DFT results

r2SCAN gives orthorhombic Nb3AgO8 [Ibam] an E_f of -2.55 eV atom⁻¹. r2SCAN gives triclinic Er2(SeO3)3 (erbium selenite) [P-1] an E_f of -2.06 eV atom⁻¹. r2SCAN predicts that Co2Ir3 [R-3m] has an E_f of 0.04 eV atom⁻¹. r2SCAN gives tetragonal Dy5Si2B8 [P4/mbm] an E_f of -0.76 eV atom⁻¹. r2SCAN+U predicts that monoclinic MoGd2O6 has an E_f of -3.12 eV atom⁻¹. r2SCAN gives monoclinic IrAgTe4 [P21/c] an E_f of -0.20 eV atom⁻¹. r2SCAN gives trigonal IrInBa2O6 [P-3m1] an E_f of -2.04 eV atom⁻¹. r2SCAN predicts that tetragonal ZnCuPt2 [P4/mmm] has an E_f of -0.41 eV atom⁻¹.